Benchmark for Chevrel phase CaMo6S8

Superconducting temperature. Calculations give 21 K with r²SCAN, by McMillan's formula, 24 K with r²SCAN, by Allen and Dynes formula, 10.5 K with anisotropic Eliashberg theory in PBEsol, 23.6 K with anisotropic Eliashberg theory in r²SCAN, 23.7 K with isotropic Eliashberg theory in r²SCAN, 24 K with r2SCAN meta-GGA and 10.4 K with isotropic Eliashberg theory in PBEsol. Experiment gives 8 K (Chevrel phase).

Band gap. Calculations give 0.00 eV with r2SCAN meta-GGA, 0.00 eV with DFT (PBE), 0.00 eV with rev-vdW-DF2, 0.00 eV with GFN1-xTB (tight binding), 0.00 eV with revPBE, 0.00 eV with DFT-LDA, 0.00 eV with HSE06 hybrid DFT, 0.00 eV with MS2, 0.00 eV with r²SCAN+rVV10, 0.00 eV with DFT (PBEsol) and 0.00 eV with revTPSS. Measurements give 0 eV (Chevrel phase, a metal, no gap).

Lattice constant a. Calculations give 9.245 Å with r2SCAN meta-GGA and 9.051 Å with DFT (PBEsol). Measurements give 9.19 Å (rhombohedral, hexagonal axes).

Lattice constant c. Calculations give 11.29 Å with DFT (PBEsol) and 11.37 Å with r2SCAN meta-GGA. In the lab it is 11.29 Å (rhombohedral, hexagonal axes).